DFT results

CaPb2MgO6 in R3, #146
functional: hybrid DFT (HSE06)
calculated E_gap: 1.92 eV

Mg3HfSn4I18 in C2
functional: hybrid DFT (HSE06)
calculated E_gap: 2.29 eV